* rutile SnO₂, Al-vacancy pair (AlSn–VO), charge +2, spin 1/2, about Cs symmetry, nucleus: Sn with 6 O at 2.04 to 2.10 Å, 4.91 Å from the atom with the most spin, mean of 2 alike: PBEsol on HSE06 geometries (remark: the isotropic part lacks core polarization) isotropic component of the tin-119 hyperfine tensor 18.4 MHz, axial component b of the tin-119 hyperfine tensor (A∥ = A_iso + 2b) -0.12 MHz
* quartz (SiO₂) [P3₂21, No. 154], Sn-on-Si substitution (SnSi), charge -1, spin 1/2, about C1 symmetry, nucleus: Sn with 4 O at 1.98 to 2.07 Å, part of the defect and with the most spin: PBEsol on HSE06 geometries (remark: a lower, rearranged state exists; the isotropic part lacks core polarization) isotropic component of the tin-119 hyperfine tensor -14064 MHz, axial component b of the tin-119 hyperfine tensor (A∥ = A_iso + 2b) -139 MHz